DFT results

| formula | system | method | remark | ZPE-uncorrected reaction energy (electronic energies only) [eV] | thermodynamic driving force as ΔG of reaction at 200 °C, each gas at 1 bar [eV] | thermodynamic driving force as ΔG of reaction at 300 °C, each gas at 1 bar [eV] | thermodynamic driving force as ΔG of reaction at 400 °C, each gas at 1 bar [eV] |
|---|---|---|---|---|---|---|---|
| reaction Ir(C2H4)2Cp(g) + 5/2 CH3CH2OH(g) → Ir(s) + 5/2 CH3CHO(g) + 9/2 C2H4(g) | - | rev-vdW-DF2 | this method missed its lab check, putting depositions too far uphill | 2.01 | -1.23 | -1.82 | -2.40 |
| gas-to-solid reaction forming one Mo(s) from MoBr₄(g) and 4/3 NH₃(g), with 2/3 N₂(g) and 4 HBr(g) as by-products | - | r2SCAN+rVV10//rev-vdW-DF2 | this method missed its lab check, putting depositions too far uphill | 2.55 | 0.77 | 0.49 | 0.21 |
| process that consumes RuCl₄(g) and 2 H₂(g) and evolves 4 HCl(g) per atom of solid ruthenium deposited | - | r2SCAN+rVV10//rev-vdW-DF2 | this method missed its lab check, putting depositions too far uphill | -1.86 | -2.47 | -2.60 | -2.73 |
| reaction Rh(cod)Cp(g) + 1/2 CH3CH(CH3)OH(g) → Rh(s) + cod(g) + CpH(g) + 1/2 CH3C(CH3)O(g) | cod: 1,5-cyclooctadiene | RPBE//rev-vdW-DF2 | this method missed its lab check, putting depositions too far uphill | 0.25 | -0.77 | -0.97 | -1.17 |